Formula, System, Method, Remark, Length of the new N-H bond in the product [Å]
amorphous WO3 with 4.1 OH per nm² (a model of tungsten's native oxide), "reaction SiMe3(NMe2) → SiC5H15N(H)* (in which the surface's O-H bond parts, with what it took from the surface in brackets; SiMe3(NMe2) = (dimethylamino)trimethylsilane), 1.46 nm² cell", r²SCAN+rVV10, one patch of a glass that a learned potential made, 1.06
amorphous Si3N4 with 4.3 NH2 and 4.3 NH per nm², "etch step (*N)SiF3 + HF(g) + HF(g) → *NH + HF(g) + SiF4(g) (HF breaking the last Si-N back bond, with a second HF as the proton's relay; once the site has reacted with 2 HF), at a site where one Si atom starts bonded to F at 1.58, F at 1.58, F at 1.58, N at 1.67 Å, 1.16 nm² cell", r²SCAN+rVV10, "its edge-sharing tetrahedra may be unusually reactive; one patch of a glass that a learned potential made; one site of one small amorphous model; the surface is metastable, as it has a lower form", 1.01